HSE06 on r2SCAN geometries run on amorphous InGaZnO4 of low density (5.53 g/cm³), Ga atom (bonded to 5 O at 1.85 to 2.05 Å), defect-free, quenched sample 1 (remark: such values missed their lab check; a learned potential made the glass) finished: quadrupole coupling C_Q of ⁷¹Ga = -19.4 MHz